Computed values

Task: estimate the TPSS result for HfSnGeSiO8 [Pmmm] (remark: doubtful: it includes the strain energy of another functional's geometry).
Answer: mixing energy relative to HfGe₂SiO₈ and HfSn₂SiO₈ in the Pmmm structure 40.99 meV/atom